formula	symmetry	case	theory	remark	result
monoclinic hafnium oxide	No. 14	Re substituting for Hf (ReHf), M_tot = 2 μ_B at q = +1, M_tot = 3 μ_B at q = 0	HISS	a lower electronic state was found; the host also self-traps holes; such barriers missed their lab check, and real ones can be far lower	Marcus capture barrier (hole capture at charge 0) 0.41 eV
diamond cubic silicon	No. 227	Be interstitial defect (Beᵢ), net magnetization 1 μB (q = +1), 0 μB (q = 0), metastable geometry for q = 0	r²SCAN	such barriers missed their lab check, and real ones can be far lower	Marcus capture barrier (electron capture at charge +1) 0.05 eV; classical capture barrier from the configuration-coordinate curves (hole capture at charge 0) 1.15 eV
InGaZnO4	P2/m	vacancy of Ga next to a vacancy of O, with its cations ordered, on the O site with 2 Ga + 2 Zn neighbours at a mean 1.99 Å, net spin 1 μB at charge +2 and 2 μB at charge +1, in a metastable form at charge +2	HISS	may be a broken-symmetry spin state; one charge is never the lowest (negative U); other motions may carry the capture; such barriers missed their lab check, and real ones can be far lower	Marcus capture barrier (electron capture at charge +2) 0.71 eV
β-gallium oxide	No. 12	As substituting for O (AsO), 3-fold Ga-coordinated O site, mean distance 1.91 Å, total magnetic moment 0 μB for q = +1 and 1 μB for q = 0, metastable configuration for q = +1	DD-r2SCAN	a lower electronic state was found; one charge is never the lowest (negative U); one vibration describes it poorly; other motions may carry the capture; the host also self-traps holes; from an extrapolated curve; such barriers missed their lab check, and real ones can be far lower	Marcus capture barrier (hole capture at charge 0) 0.21 eV